DFT results

hexagonal CaAgBi (P63mc, No. 186) by r²SCAN → volume 26.6 Å³ per atom
BaCa3Se4 (P63/mmc) by PBE → volume 28.7 Å³ per atom
orthorhombic RbFeBeAs2 (Cmme, No. 67) by r2SCAN+rVV10 → volume 21.5 Å³ per atom
trigonal Ti9N (P-3m1, No. 164) by r²SCAN → volume 15.8 Å³ per atom
orthorhombic Cr3O8 (Pnnm, No. 58) by r2SCAN+U → volume 13.9 Å³ per atom
tetragonal ordered Rb0.25K0.75Cl (I4/m, No. 87) by r2SCAN+rVV10 → volume 33.4 Å³ per atom
Zr2RuPtBi2 (I-42d) by r²SCAN → volume 22.4 Å³ per atom
NiAl2GeO6 (R3) by r2SCAN+U → volume 9.0 Å³ per atom